r²SCAN gives hexagonal U3CrSb5 (P63/mcm, hexagonal) a Drude plasma frequency of 2.80 eV, a root-mean-square Fermi velocity of 3.28 ×10⁵ m/s, a figure of merit ρ0λ of 30.7 ×10⁻¹⁶ Ω m², a lowest plasma frequency ωp of 1.98 eV, a ħω_p (max) of 3.97 eV and a resistivity × MFP along the best axis of 19.7 ×10⁻¹⁶ Ω m².
r²SCAN predicts that orthorhombic KCuZrSe3 (Cmcm, orthorhombic) has a K-site Vzz of -0.78 ×10²¹ V/m², a K quadrupolar asymmetry parameter ηQ of 0.61, an unsigned quadrupole coupling constant (QCC) of K of 1.14 MHz, a highest nuclear quadrupole resonance frequency of potassium of 0.607 MHz, a Cu-site Vzz of 0.98 ×10²¹ V/m² and a Cu quadrupolar asymmetry parameter ηQ of 0.10.
r2SCAN+rVV10 predicts that monoclinic Sc2Br3 (C2/m, monoclinic) has an electron effective mass along b of 1.2 m₀, an effective mass mn* for electrons 3° away from the c axis of 2.5 m₀ and a conduction-band effective mass 3° off the bc-plane normal of 4.0 m₀.
r²SCAN gives hexagonal Nb2PtAl3 (P63/mmc, hexagonal) a DOS at the Fermi level of 0.22 per eV per atom.
r²SCAN gives tetragonal Na3AgCl4 (I4/mmm, tetragonal) an electron DOS mass mde of 0.43 m₀, an effective conduction band density of states (300 K) of 7e+18 per cm³, a splitting between the lowest and second-lowest conduction bands of 2.58 eV, an effective hole mass of 0.79 m₀, a density-of-states mass md* for holes of 2.5 m₀ and an effective density of states in the valence band at 300 K of 9.9e+19 per cm³.
r²SCAN predicts that Na2CrSe3 (C2/m) has a magnetization M of 0.34 μB/atom.
r2SCAN+U predicts that cubic Sr2FeZrO6 (Fm-3m, cubic) has a 3d orbital population per Fe atom (occupied states) of 5.6, a Fe 3d-band center vs. EF (occupied states) of -6.11 eV, a 4d orbital population per Zr atom (occupied states) of 1.9, a Zr 4d-band center vs. EF (occupied states) of -3.75 eV, a 2p orbital population per O atom (occupied states) of 5.1 and an O 2p-band center vs. EF (occupied states) of -2.72 eV.
HSE gives orthorhombic Li2AcReN4 (Pmn21, orthorhombic) a computed band gap Eg of 3.51 eV.